## YbPd2Si2 (I4/mmm), neutral missing silicon atom, 25-atom simulation cell, with respect to the elemental phases
revTPSS results
remark: doubtful: it includes the strain energy of another functional's geometry
ΔE_f: 2.3 eV

## Hf2GeSb (R3m), bismuth substituting for antimony, site fraction 1/13
HSE06 hybrid DFT results
average DOS within approximately ±0.4 eV of the Fermi level: 0.408 states/eV per atom

## W6Si3CN2 (P2)
PET-MAD-S 1.6 (machine-learned potential) results
shear modulus (VRH average): 122.5 GPa
VRH Young's modulus: 319.3 GPa
frequency of the highest optical mode at Γ in the computed cell: 659.5 cm-1
formation energy referenced to the Pmm2 phases of W2SiN and W2SiC: -8.524 meV atom⁻¹
ν_H: 0.303
aggregate compressional wave velocity V_P: 5.735 km s⁻¹

## La2Zr2GeO9 (C2/m), phosphorus substituting for oxygen (site 3 of 7), site fraction 1/18
optB86b-vdW results
net μ_spin per cell: 1 μB
maximum local spin moment: 0.330 μB

## NbMo3S4Se4 (P-6m2)
r2SCAN meta-GGA results
average DOS within approximately ±0.4 eV of the Fermi level: 0.209 states/eV per atom

## BaAu2Sn (P63/mmc)
HSE06 hybrid DFT results
compression modulus: 49 GPa

## Ni3Cu (C2/m), neutral missing nickel atom (next to 4 Cu and 8 Ni), 36-atom cell, Cu-rich growth conditions
r2SCAN meta-GGA results
ΔE_f: 1.4 eV

## Ti2WCu (P4/mmm)
PET-OMAD-S (machine-learned potential) results
shear modulus (VRH average): 44.69 GPa
VRH Young's modulus: 121.9 GPa
C11: 199.3 GPa
C12: 154.5 GPa
C13: 108.1 GPa
C33: 204.9 GPa